Relaxed structures from a DFT study of a free-standing 0.82 nm diameter [0001] nanowire of Pd2Al3 (P-3m1); 17 atoms per repeat

They can include metastable forms, forms that only their symmetry keeps from distorting, and reference structures, such as a clean host or a free molecule. Many lattices were held, and may come from another functional.

A wire (10 Al and 7 Pd atoms), relaxed in PBEsol:
17
Lattice="5.1589 0 0 0 18.7 0 0 -9.35 16.1947" pbc="T F F"
Pd 0.868 4.675 4.776
Al 3.381 4.675 4.888
Al 1.761 2.655 5.944
Al 1.761 6.695 5.944
Pd 4.299 2.648 5.954
Pd 4.299 6.702 5.954
Al 0.043 4.675 7.102
Pd 0.794 2.601 8.3
Al 3.327 2.629 8.259
Pd 0.794 6.749 8.3
Al 3.327 6.721 8.259
Al 1.764 4.675 9.454
Pd 4.252 4.675 9.465
Al 0.226 2.616 10.693
Al 0.226 6.734 10.693
Pd 0.734 4.675 11.825
Al 3.241 4.675 11.843

A wire (10 Al and 7 Pd atoms), relaxed in r2SCAN:
17
Lattice="5.1589 0 0 0 18.7 0 0 -9.35 16.1947" pbc="T F F"
Pd 0.868 4.675 4.762
Al 3.365 4.675 4.916
Al 1.749 2.642 5.946
Al 1.749 6.709 5.946
Pd 4.28 2.635 5.956
Pd 4.28 6.715 5.957
Al 0.064 4.675 7.082
Pd 0.793 2.594 8.304
Al 3.324 2.601 8.27
Al 3.324 6.75 8.27
Pd 0.793 6.756 8.305
Al 1.77 4.675 9.45
Pd 4.254 4.675 9.443
Al 0.234 2.625 10.698
Al 0.234 6.725 10.698
Pd 0.753 4.674 11.845
Al 3.264 4.675 11.807
